Simulation summary

Within r²SCAN, AgCrS2 (space group R3m, #160) is found to have a modulus of elasticity in shear of 32 GPa and a tensile modulus of 86 GPa.